DFT results

DFT (r2SCAN) predicts that TiRhSn [P-62m] has an avg. Bader vol. (Ti) of 11.0 Å^3, an avg. Bader vol. (Rh) of 20.4 Å^3 and an avg. Bader vol. (Sn) of 19.6 Å^3.
DFT (r2SCAN) gives KRuIrO₆ [P312] an avg. Bader vol. (K) of 20.7 Å^3, an avg. Bader vol. (Ru) of 10.0 Å^3, an avg. Bader vol. (Ir) of 11.1 Å^3 and an avg. Bader vol. (O) of 15.2 Å^3.
r2SCAN+rVV10 gives Pb2PuCl8 [C2/m] an avg. Bader vol. (Pb) of 23.5 Å^3, an avg. Bader vol. (Pu) of 18.1 Å^3 and an avg. Bader vol. (Cl) of 31.4 Å^3.
r2SCAN+rVV10 gives AgHgAt₂ [P-1] an avg. Bader vol. (Ag) of 22.4 Å^3, an avg. Bader vol. (Hg) of 29.4 Å^3 and an avg. Bader vol. (At) of 45.6 Å^3.
DFT (r2SCAN) gives LaPdZn₂Si [Imm2] an avg. Bader vol. (La) of 21.9 Å^3, an avg. Bader vol. (Pd) of 21.1 Å^3, an avg. Bader vol. (Zn) of 16.1 Å^3 and an avg. Bader vol. (Si) of 18.9 Å^3.
DFT (r2SCAN) predicts that Ba3RhIn2 [C2/c] has an avg. Bader vol. (Ba) of 34.8 Å^3, an avg. Bader vol. (Rh) of 35.2 Å^3 and an avg. Bader vol. (In) of 44.9 Å^3.
r2SCAN+U gives NiPtNbO6 [P42nm] an avg. Bader vol. (Ni) of 8.6 Å^3, an avg. Bader vol. (Pt) of 11.7 Å^3, an avg. Bader vol. (Nb) of 9.0 Å^3 and an avg. Bader vol. (O) of 11.7 Å^3.
r2SCAN+rVV10 predicts that KAg₂IBr₈ [P-1] has an avg. Bader vol. (K) of 21.1 Å^3, an avg. Bader vol. (Ag) of 19.4 Å^3, an avg. Bader vol. (I) of 30.0 Å^3 and an avg. Bader vol. (Br) of 35.7 Å^3.
r2SCAN+rVV10 gives K3Pu3SbSe8 [R-3m] an avg. Bader vol. (K) of 22.0 Å^3, an avg. Bader vol. (Pu) of 21.2 Å^3, an avg. Bader vol. (Sb) of 22.1 Å^3 and an avg. Bader vol. (Se) of 38.4 Å^3.
r2SCAN+rVV10 gives Y4InTe2 [Cmcm] an avg. Bader vol. (Y) of 20.9 Å^3, an avg. Bader vol. (In) of 48.2 Å^3 and an avg. Bader vol. (Te) of 40.5 Å^3.
r2SCAN+U predicts that Zn₃Co₂Al₄O₁₂ [C2/m] has an avg. Bader vol. (Zn) of 10.1 Å^3, an avg. Bader vol. (Co) of 7.3 Å^3, an avg. Bader vol. (Al) of 3.2 Å^3 and an avg. Bader vol. (O) of 11.6 Å^3.
DFT (r2SCAN) gives EuAl [Pmmn] an avg. Bader vol. (Eu) of 24.8 Å^3 and an avg. Bader vol. (Al) of 29.1 Å^3.
DFT (r2SCAN) gives Sr2CaZn6 [P6/mmm] an avg. Bader vol. (Sr) of 20.3 Å^3, an avg. Bader vol. (Ca) of 15.7 Å^3 and an avg. Bader vol. (Zn) of 26.6 Å^3.
DFT (r2SCAN) gives YbAm2NbO6 [P21/c] an avg. Bader vol. (Yb) of 12.5 Å^3, an avg. Bader vol. (Am) of 19.1 Å^3, an avg. Bader vol. (Nb) of 9.1 Å^3 and an avg. Bader vol. (O) of 13.0 Å^3.
DFT (r2SCAN) predicts that TiNiC [P-62m] has an avg. Bader vol. (Ti) of 8.3 Å^3, an avg. Bader vol. (Ni) of 10.1 Å^3 and an avg. Bader vol. (C) of 10.5 Å^3.
r2SCAN+rVV10 gives C₄H₆CdClN₂O₄P [P-1] an avg. Bader vol. (Cl) of 28.3 Å^3.